Computed values

Pb$_2$SbBr (space group P3m1), +0.75% biaxial strain in the (0001) plane
functional: GLLB-SC
mean electron mass: 0.39 m_e

W$_7$Cr (space group C2/m)
functional: RPBE
energy of formation: 0.04 eV/atom